First-principles data

BiMn2Na3O6 in C2/m, no. 12, pressure: 15 GPa by PBEsol+SOC -> net moment 0.00 μB per atom
Br3RbV in P6_3/mmc, no. 194, uniaxial [1-100] strain of -0.75% by LDA -> net moment 0.60 μB per atom